{"formula": "InP (F-43m) with a substitutional thallium concentration of 1.2×10²¹ cm⁻³ (6.25% of the indium sublattice)", "case": "periodically repeated neutral impurity, at the pure host's r2SCAN+rVV10 lattice constants, SOC not included", "xc": "r²SCAN", "remark": "not checked against measurements", "impurity scattering potential for electrons (rms matrix element times cell volume) at q = 1.07 Å⁻¹ and 0.81 eV from the conduction band edge [eV Å³]": 61}
{"formula": "Se-doped cubic BN (F-43m) with 6.25% of the N sites substituted (5.3×10²¹ cm⁻³)", "case": "periodic array of neutral dopants, at the undoped r2SCAN lattice, no spin-orbit coupling", "xc": "r²SCAN", "remark": "not checked against measurements", "impurity scattering potential for electrons (rms matrix element times cell volume) at q = 1.74 Å⁻¹ and 0.00 eV from the conduction band edge [eV Å³]": 46}